Calculated properties

[r2SCAN+rVV10//rev-vdW-DF2] reaction AlH3(N(CH3)3)* → AlH2(N(CH3)3)* + H* on Rh(111) precovered with 1.3 hfac per nm², 1.57 nm² cell, hfac: hexafluoroacetylacetonate (remark: the same calculation in rev-vdW-DF2 missed its lab check on clean surfaces' barriers; it may split as it lands; the slab's lower magnetic state isn't used): activation barrier from the adsorbed reactant = 0.07 eV